monoclinic AuBr8Mn2 [C2/m]; r²SCAN+U+rVV10; states at the Fermi level per eV per atom of its element (Mn 3d): 0.28; states at the Fermi level per eV per atom of its element (Au 5d): 0.018; states at the Fermi level per eV per atom of its element (Br 4p): 0.23
hexagonal NbSe2Sn [P63/mmc]; r²SCAN (remark: metallic, and in good metals electrons carry most of the heat); bulk over shear modulus: 2.36; longitudinal sound speed: 3.99 km/s; transverse sound speed: 2.07 km/s; mean sound speed: 2.32 km/s; Debye temperature: 241 K; minimum lattice thermal conductivity: 0.55 W/(m K)
triclinic C9H13CuIN9S3 [P-1]; r²SCAN+rVV10; elastic constant (C45): 2.1 GPa; elastic constant (C46): -0.6 GPa; elastic constant (C56): -0.1 GPa
monoclinic C20H16N2 [P21]; r²SCAN+rVV10; electron mass (along b): 1.8 m_e; electron mass (along a): 4.4 m_e; electron mass (normal to the ab plane): 46 m_e